Ga3≡N• dangling bond near the SiO2/GaN(1-100) interface, distance from interface 2 into the GaN: 0.9 Å | HISS (remark: one site in one model; shallow levels aren't counted) | energetically favoured charge state with E_F at the top of the GaN valence band: 0.00 e | q (E_F at GaN CBM): -1 e